Calculated properties

1. YPdGa in Pnma: DFT-r2SCAN average volume per atom 20 Å^3/atom
2. L12 CrPt3 in Pm-3m, Au substituting for Cr, 25% Au: DFT-PBEsol cell parameter a 3.885 angstrom, ⟨d⟩ from the doped site to its 12 NNs 2.793 angstrom, relative change in volume per atom 1.842 %
3. orthorhombic Y-Rh-Zn compound Y$_{2}$Rh$_{2}$Zn (100) surface in Immm, 10.2 Å slab: DFT-r2SCAN avg. NN distance r$_{NN}$ 2.636 angstrom, slab thickness between the outermost nuclei 8.249 angstrom, min. internuclear distance 2.490 angstrom
4. Ti7Nb3 in C2/m, (010) surface, 9.2 Å film: DFT-r2SCAN (remark: doubtful: it includes the strain energy of another functional's geometry) surface energy 2.0 J m⁻²
5. Ni9SiSb2 in P4/mmm, neutral Sb-on-Si antisite, 48-atom cell: DFT-PBEsol mean density of states in a window of roughly ±0.4 eV centred on E$_{F}$ 0.691 states/eV per atom
6. CaCuO2 in Cmmm: DFT-PBEsol mean density of states in a window of roughly ±0.4 eV centred on E$_{F}$ 0.187 states/eV per atom, modulus of rigidity (Hill average) 70.96 GPa, Hill-averaged Young's modulus 181.0 GPa, Poisson's ratio ν$_{H}$ in the Hill approximation 0.276, speed of sound (longitudinal, polycrystalline) 6.834 km/s, aggregate shear-wave velocity V$_{S}$ 3.803 km/s
7. rhombohedral Zr-Nb-Fe compound Zr$_{2}$Nb$_{3}$Fe in R$\bar{3}$m: DFT (LDA) mean density of states in a window of roughly ±0.4 eV centred on E$_{F}$ 0.962 states/eV per atom
8. monoclinic SrH$_{2}$PbO$_{2}$Br$_{2}$ (010) surface in Cm, 6.0 Å slab: sX-LDA CBM depth below vacuum 2.3 eV
9. Ir5GaAl4 in P4/mmm, neutral Ga-on-Al antisite (site 2 of 2), 40-atom cell: DFT-r2SCAN mean radial shift ⟨Δr⟩ of the defect's first neighbours (negative if inward) 0.006 angstrom, largest displacement of a host atom 0.013 angstrom
10. Ge3Si in Pm: DFT-r2SCAN cell parameter a 6.851 angstrom, b-axis lattice constant 3.963 angstrom, unit-cell parameter c 12.99 angstrom
11. triclinic ordered Si$_{0.625}$Ge$_{0.375}$O$_{2}$ in P1: DFT-r2SCAN E$_{mix}$ (ref. SiO$_{2}$ and GeO$_{2}$, both C2/c) 7.524 meV per atom
12. orthorhombic La$_{2}$Ni$_{4}$GeP$_{3}$ in Cmm2, Sb atom occupying a P lattice site (SbP) (site 3 of 3), on 1 of 9 sublattice sites: DFT-PBEsol energy of substitution 1.0 eV
13. orthorhombic Sr-Zn compound SrZn$_{3}$ (100) surface in Pmmn, 6.4 Å slab: r²SCAN+SOC work function Φ 2.0 eV
14. monoclinic ordered HfSe$_{0.75}$S$_{0.25}$Te in Cm: rev-vdW-DF2 average volume per atom 27 Å^3/atom
15. rhombohedral Ge$_{2}$AlTaO$_{6}$ in R3, atomically thin sheet, 2-layer slab: DFT-HSE06 computed minimum direct band gap 3.850 eV
16. zinc-blende InAs in F-43m, W substituting for In, 1 in 16: SevenNet-l3i5 (machine-learned potential) energy of substitution 2.6 eV